Calculated properties

An aluminum-for-carbon substitution (AlC) in zinc-blende carborundum (q = +1, S = 2/2, without phonon–carrier scattering, n_def = 1×10²⁰ cm⁻³) was studied in PBEsol (partly with r²SCAN force constants) + T-matrix and Boltzmann transport (remark: the same calculation in r2SCAN missed its lab check on dopants that give free carriers; the defect's scattering is probably a little low; leaves out scattering by the defect's spin or reorientation; may not be converged in the phonon mesh; rough, as its electronic state depends on the k-points; sensitive to a small gap between the defect's levels), where its lattice thermal conductivity at 200 K equals 240 W/(m K), its lattice thermal conductivity at 400 K equals 133 W/(m K) and its lattice thermal conductivity at 600 K equals 96.3 W/(m K).